First-principles data

Formula	Space group	System	Functional	Remark	Result
Mg2NiAg	Fm-3m	-	HSE12s	-	density of states within about 0.2 eV of the Fermi level 0.336 states/eV per atom; mean Fermi velocity 10.55 10⁵ m/s; shear modulus (Hill average) 29.22 GPa; Young's modulus (Hill average) 77.61 GPa; elastic constant C11 93.10 GPa; elastic constant C12 66.35 GPa
MoCr4Al	F-43m	-	GGA-PBEsol	-	density of states within about 0.2 eV of the Fermi level 0.623 states/eV per atom
rock-salt lutetium bismuthide	-	-1.5% strain along [001], no Poisson relaxation	GGA-PBEsol	-	density of states within about 0.2 eV of the Fermi level 0.153 states/eV per atom; mean Fermi velocity 7.786 10⁵ m/s; energy relative to the unstrained cell 3.495 meV/atom; uniaxial stress, positive in tension -2.511 GPa
HfPd2In	P4/mmm	-	OFR2	-	density of states within about 0.2 eV of the Fermi level 0.570 states/eV per atom
LaPtPO	P4/nmm	at the lattice parameters of LaPtAsO	TM	-	density of states within about 0.2 eV of the Fermi level 0.323 states/eV per atom
TiHfIn	P4/nmm	at the lattice parameters of ScHfIn	WC	-	density of states within about 0.2 eV of the Fermi level 1.124 states/eV per atom
AuAgPd2In	R3m	-	HSE	-	density of states within about 0.2 eV of the Fermi level 0.258 states/eV per atom
Fe3Al5	P4/mmm	-	DFT-LDA	doubtful: the average over energy may be far from the value at the Fermi level itself, and can even change the other way	density of states within about 0.2 eV of the Fermi level 0.623 states/eV per atom
SnGe3	P-4m2	-	mBEEF	-	density of states within about 0.2 eV of the Fermi level 0.030 states/eV per atom
Fe8Ag	I4/mmm	-	r²SCAN	-	density of states within about 0.2 eV of the Fermi level 0.636 states/eV per atom; spin polarisation near the Fermi level -60.15 %; largest spin moment on one atom 2.740 μB
CuAs2PtO6	R3	-	GGA-PBEsol	-	density of states within about 0.2 eV of the Fermi level 0.476 states/eV per atom; spin polarisation near the Fermi level -62.40 %; largest spin moment on one atom 0.489 μB
Fe3Ir	P4/mmm	+3.6% biaxial strain in the (001) plane	WC	-	density of states within about 0.2 eV of the Fermi level 0.848 states/eV per atom; mean Fermi velocity 3.076 10⁵ m/s; spin polarisation near the Fermi level -9.20 %; largest spin moment on one atom 2.740 μB
VMn3Se6	R-3	+1.6% (0001) biaxial strain, out-of-plane dimension fixed	r²SCAN	-	density of states within about 0.2 eV of the Fermi level 0.497 states/eV per atom; spin polarisation near the Fermi level 99.95 %; largest spin moment on one atom 4.193 μB; energy relative to the unstrained cell 4.186 meV/atom; mean in-plane stress, positive in tension 1.983 GPa
SnSi3C2Ge2	P-4m2	-	mTASK	-	density of states within about 0.2 eV of the Fermi level 0.146 states/eV per atom
PdPtNiGa	P4/nmm	-	HISS	-	density of states within about 0.2 eV of the Fermi level 0.355 states/eV per atom
Cu2RhAl3	P4/mmm	-	v2-sregTM	-	density of states within about 0.2 eV of the Fermi level 0.358 states/eV per atom